First-principles data

Compound  Space group  Case  Functional  Remark  Result
monoclinic ZrZn₅  P2/m  -  PET-OMat-S (machine-learned potential)  -  V/N 16.2 Å³ per atom
CaInSeS  R3m  -  GGA-PBEsol  -  bulk modulus 53 GPa
beta-TiCu₃  -  -  HSE  -  N(E) within ~0.2 eV of E_F 0.510 states/eV per atom
tetragonal AgCuHgPbTe₄  I4̄  -  r²SCAN  without LO-TO splitting  top zone-centre optical mode 163 cm-1
tetragonal TiTa₂W₃  P4/mmm  -  GGA-PBEsol  -  ΔE_f -0.03 eV per atom
tetragonal AgMg₂GaS₄  I4̄2m  -  GGA-PBEsol  -  conduction-band effective mass 0.21 m_e
Si3GeTe4I4  P1  -1.5% biaxial strain in the (010) plane  DFT-LDA  -  calculated VBM–CBM gap 0.54 eV
monoclinic BaSnBiTaO₆  Cm  -  GW (G0W0@HSE06)  -  calculated VBM–CBM gap 3.92 eV